DFT results

r2SCAN+rVV10 run on H-covered InP(001)-2×2, reaction In(CH3)3(g) + H* → In(CH3)2* + CH4(g) (exchange with a surface group; the molecule's C atom bonds to the surface group's H atom, and the rest of the molecule stays on the surface) at a surface P atom, one H per dimer, 1.39 nm² cell (remark: not checked against measurements) finished: Ea (relative to the adsorbed state) = 0.84 eV, ETS − E(separated reactants) = -0.17 eV, reverse barrier from the adsorbed products = 1.74 eV
RPBE ΔSCF on r2SCAN+rVV10 geometries run on clean (001)-oriented C54 TiSi2 surface, surface Si atom (bonded to 2 Si and 4 Ti, and to Ge of the adsorbate; level with the adsorbate-free surface's top heavy atom; one of 2 alike) beside reacted GeCl4 (split into Ge (on Si) and 4 × Cl (on Ti)), at a coverage of 0.64/nm² (remark: its lab check passed, but had no case like this; the thin slab distorts; the surface is metastable, as it has a lower form; other products may be lower) finished: binding energy of the Si 2p3/2 photoemission line (zero at the Fermi level, calibrated using one measured line) = 99.30 eV, Si 2p3/2 BE shift from the substrate signal = 0.22 eV
r2SCAN with half a core hole run on reduced-density amorphous InGaZnO4 (ρ = 5.53 g cm⁻³), O atom (neighbours Ga at 1.81 Å (which has 4 O), Zn at 2.11 Å (4 O), In at 2.24 Å (4 O), In at 2.49 Å (5 O); 2.14 Å from the defect) at an O vacancy (charge +2; the missing O was bonded to 2 In and 1 Ga; nearest metals In at 2.2 Å, Ga at 2.3 Å, In at 2.4 Å, In at 3.3 Å and Ga at 3.6 Å), broadening of 1 eV, energy axis shifted so the ZnO peak matches experiment (remark: not checked against measurements; a learned potential made the glass) finished: peak absorption cross section at the oxygen K edge (1st peak out of 4) = 1.18 Mb, absolute height of the 2nd of 4 peaks in the oxygen K-edge absorption spectrum = 0.99 Mb, σ_peak (O K-edge XAS, peak 3 of 4) = 0.48 Mb, σ_peak (O K-edge, peak 4 of 4) = 0.47 Mb
rev-vdW-DF2 run on step Rh(CH2CHCH2)(CO)2* + O* → Rh(CH2CHCH2)(CO)* + CO2* on Rh(111) with a preadsorbed O coverage of 7.9 nm⁻², cell cross-section 1.01 nm^2 (remark: this method missed its lab check on clean surfaces' barriers; the layer rearranges into a higher form than its reference, and a lower one may exist; the search may have missed a lower arrangement of the layer) finished: Ea relative to separately adsorbed reactants = 1.33 eV
DFT-HSE06 run on α-alumina [R-3c], Pt interstitial (Pt_i), μ_tot(q = +1) = 1 μB, μ_tot(q = 0) = 0 μB (remark: such values missed their lab check) finished: energy released on relaxing charge state +1 from the equilibrium geometry of charge state 0 to its own = 1.93 eV, energy released on relaxing charge state 0 from the equilibrium geometry of charge state +1 to its own = 2.00 eV
r2SCAN ΔSCF on HSE06 geometries run on SiO2 on the Si3N4 substrate, N atom (bonded to 1 B at 1.49 Å and 2 Si at 1.77 Å; bonded to the added B; 5.2 Å into the amorphous Si3N4 from the interface) at a Si dangling bond (backed by three N) with B in place of the Si (charge -2; 6.6 Å into the amorphous Si3N4 from the interface) in a stack (remark: atoms' shifts narrowly missed their lab check; one small model of the interface; its carriers may lie in a trap of the stack's own) finished: defect-induced shift in the N 1s binding energy of the same atom = -1.11 eV
harmonic transition-state theory on rev-vdW-DF2 run on I atom transfer from adsorbed SiI2 to the Si-terminated Mo5Si3(110) surface, leaving SiI* (remark: this method missed its lab check on barriers) finished: log10(kf/s⁻¹) at 200 °C = 9.2, log10(kf/s⁻¹) at 300 °C = 9.8, log10(kf/s⁻¹) at 400 °C = 10.2, log10 kb (s⁻¹ per site, unit coverages) at 300 °C = 4.3, log10 of the reaction probability per gas-surface collision at 300 °C = 0.0
DFT-HSE06 run on wurtzite AlN [P63mc], B on Al's site next to Y on Al's site, charge +1, spin 1/2, about Cs symmetry, nucleus: Y with 5 N at 2.15 to 2.96 Å, part of the defect, 2.96 Å from the atom with the most spin (remark: the isotropic part lacks core polarization) finished: ⁸⁹Y Fermi contact coupling a_iso = 1.21 MHz, anisotropic ⁸⁹Y hyperfine parameter b (A∥ = a + 2b) = -0.47 MHz
r2SCAN+rVV10 run on amorphous SiO2 structure of typical density obtained via bond-switching moves, reaction Si-O + HBr → Si-Br + H-O of one molecule with one Si-O bond, local geometry of one site selected for a low transition state: Si–O 1.62 Å, Si–O–Si 122°, 4 O nearest neighbours at the attacked Si, 2 Si at the leaving O (remark: the glass is a bond-switching model; the attacked bond doesn't fully break) finished: calculated gamma-point energy gap of the simulation cell at the TS geometry = 4.73 eV, calculated HOMO–LUMO gap of the product cell at Γ = 4.83 eV
DD-RSH-CAM run on alpha-Si3N4 [P31c], C on Si's site, on the 6c site with 4 N neighbours at a mean 1.74 Å finished: upper limit of the stable charge-state range = 1 e, lowest stable defect charge state = -2 e
DFT-r2SCAN run on Ta diffusion along the (11-23)[1-100] symmetric tilt grain boundary in hcp Ru (remark: this method missed its lab check) finished: ΔE for moving the solute from its most stable bulk Ru site to the segregation site (negative = downhill) = -0.84 eV
HSE06 ΔSCF on r2SCAN geometries run on amorphous multicomponent oxide with In, Ga and Zn cations in a mole ratio of 2:1:3, In atom (with a share of the trapped electrons; neighbours O at 2.10, 2.15, 2.22 and 2.37 Å; nearest metal Zn at 2.77 Å; 1.71 Å from the defect) at an O vacancy (charge 0; the missing O was bonded to 2 In, 1 Ga and 1 Zn; nearest metals In at 1.7 Å, Zn at 1.9 Å, Ga at 2.1 Å, In at 2.7 Å and Zn at 3.7 Å) (remark: not checked against measurements; a learned potential made the glass) finished: ΔEB(In 3d) with respect to the pristine-film In average = -0.47 eV
DFT-PBEsol run on single adatom of Ga on a one-layer-thick MoSe2 sheet (remark: the same calculation in r2SCAN+rVV10 missed its lab check on barriers) finished: lowest hopping diffusion barrier = 0.193 eV
RPBE//rev-vdW-DF2 run on C atom adsorbed on Mo(110) at a Br precoverage of 6.2 nm⁻², cell cross-section 1.12 nm^2 (remark: the same calculation in rev-vdW-DF2 missed its lab check on clean surfaces) finished: energy of formation from CH4(g) and H2(g) = 1.41 eV, shift in adsorption energy vs. the clean surface (positive if weaker) = 0.13 eV
DFT-PBEsol run on wurtzite GaN alloyed with Li and Zr at 8.33% and 16.7% of the cation sites, respectively, 0 GPa, Ga36Zr8Li4N48 quasirandom supercell, single configuration (remark: not checked against measurements) finished: static dielectric constant in the c-plane, strain-clamped = 11.66, clamped static relative permittivity along the c axis = 14.31
HSE06-D3(BJ) on r2SCAN+rVV10 geometries run on single boron atom on a pristine suspended single-layer 1H-WS2 membrane (remark: r2SCAN+rVV10 missed the one such barrier measured; bonds of the sheet break open; only between two bound sites, not for getting free; partly strain, at r2SCAN+rVV10's lattice constant) finished: barrier height for translocation through the sheet starting from where it lands = 0.33 eV
rev-vdW-DF2//r2SCAN+rVV10 run on clean InP(110) surface, reaction N (adatom) + P (top layer) → N (top layer) + P (adatom) (incorporation of an adatom), periodic surface cell, 1.47 nm² (remark: not checked against measurements; includes a rearrangement of the surface) finished: incorporation energy, with negative values meaning that incorporation is favored = 0.34 eV
DD-RSH-CAM run on Ga7AlAs8 [F-43m], Ta on the Ga site (TaGa), ordered-alloy cell, site 4a, As coordination number 4, mean interatomic distance to these As atoms 2.46 Å finished: dNN(Ta–As) at q = +2 = 2.47 angstrom, off-center displacement of Ta (charge state +2) = 0.08 angstrom, dNN(Ta–As) at q = +1 = 2.49 angstrom, off-center displacement of Ta (charge state +1) = 0.06 angstrom, dNN(Ta–As) at q = 0 = 2.51 angstrom, off-center displacement of Ta (charge state 0) = 0.01 angstrom
rev-vdW-DF2 run on pristine (110) facet of Ta, ordered monolayer of the thiol C7H8S (R-SH → RS* + ½ H2, R = benzyl) (remark: this kind of calculation missed its lab check; at one density or more, a packing with broken molecules is lower, so the layer may not last; at one density or more, a ring has leant over, and binds through its carbons) finished: most favourable monolayer density in terms of energy per molecule (of 3.72, 4.35 and 5.21) = 3.72 molecules/nm²
RPBE on rescaled r2SCAN geometries run on ScAl [Pm-3m], V_Sc–Ar complex, Ar coordinated by 8 Al and 6 Sc (remark: not checked against measurements) finished: binding energy Eb between the vacancy and the Ar interstitial (zero-point vibrations omitted, positive if binding is favourable) = 3.67 eV, energy released when the vacancy captures an interstitial Ar atom (positive if exothermic, with r²SCAN zero-point correction) = 3.69 eV
DFT-HSE06 run on monoclinic zirconia [P21/c], Au on the Zr site (AuZr), μ_tot(q = -4) = 1 μB, μ_tot(q = -5) = 0 μB (remark: it has rearranged away from the named sites; one charge is never the lowest (negative U); an unsure charge correction; such values missed their lab check) finished: energy released on relaxing charge state -4 from the equilibrium geometry of charge state -5 to its own = 1.16 eV, HR factor, q = -4, starting at the q = -5 geometry = 53, effective phonon energy ħΩ in charge state -4, along the -4/-5 configuration coordinate = 18 meV, energy released on relaxing charge state -5 from the equilibrium geometry of charge state -4 to its own = 1.49 eV, HR factor, q = -5, starting at the q = -4 geometry = 55, effective phonon energy ħΩ in charge state -5, along the -4/-5 configuration coordinate = 24 meV
r2SCAN+rVV10 run on I-covered Ir(100) at a coverage of 6.8 I atoms/nm², starting from the clean surface, 1.18 nm^2 surface supercell finished: Q_Bader (mean) of added I bound to 2 Ir = -0.08 e, mean bonded I-Ir interatomic distance, added I attached to 2 Ir = 2.675 angstrom
DFT-r2SCAN run on CuAl2 (copper dialuminide) [I4/mcm], Ir diffusion by exchange with a vacancy, from substitutional Ir on the Al sublattice plus an Al vacancy, the most stable pair having Ir on an Cu site (remark: not checked against measurements; a lower, disordered structure isn't counted; activation energies built on it missed their lab check) finished: Em (3D) = 1.17 eV, highest transition-state energy among the impurity hops, referenced to the ground-state impurity–vacancy complex = 1.17 eV
r2SCAN on HSE06 geometries run on polar orthorhombic hafnium oxide [Pca21], Al–Ta defect pair (AlHf–TaHf), charge -1, spin 1/2, about C1 symmetry, nucleus: Hf with 7 O at 2.08 to 2.26 Å, 3.36 Å from the atom with the most spin (remark: the electron may be partly the host's own) finished: Voronoi spin population of the atom = 0.009 electrons